CsCd4As3 [C2/m] by DFT-PBEsol => lattice parameter along the a axis 7.762 Å, lattice parameter b 4.484 Å, unit-cell parameter c 12.85 Å, ρ_calc 6.121 g/cm^3, nearest-neighbor distance averaged over all atoms 2.792 Å, avg. distance from Cs to its 12 NNs 3.850 Å